Computed values

monoclinic Ba2Mn3CoAs4 in C2/m
functional: DFT (r2SCAN)
average volume per atom: 23 Å3/atom

orthorhombic PbLu2Se4 in Cmcm
functional: HSE06+D3
average volume per atom: 26 Å3/atom